Calculated properties

(101)-oriented alpha-cristobalite SiO2 with a silanol number of 4.9 OH/nm2 (all single silanols), reaction O-GaMe2* + glycol → O-GaMe(OCH2CH2OH)* + CH4 (co-reactant's ligand exchange; following O-H* + GaMe3 → O-GaMe2* + CH4; the grafted Ga is bonded to one O and one OH of the surface), 1.63 nm² surface cell / RPBE//r2SCAN+rVV10 (remark: r2SCAN+rVV10 missed its lab check on barriers) / activation energy Ea measured from the adsorbed state: 1.37 eV / energy of the transition state with respect to the infinitely separated reactants: 0.78 eV / transition-state energy relative to the adsorbed products: 1.32 eV
H/Ge(001)-(2×1), H-covered everywhere but the reaction site, reaction SiF4(g) → SiF3* + F* (dissociative adsorption) at the two atoms of one dimer (bare Ge and bare Ge), surface cell area 2.56 nm² / rev-vdW-DF2//r2SCAN+rVV10 (remark: r2SCAN+rVV10 missed its lab check on barriers) / Ea from the adsorbed state: 0.72 eV / TS energy vs. separated reactants: 0.51 eV / reverse activation energy: 0.89 eV / energetic span of the reaction path (largest rise from any state to a later one): 0.72 eV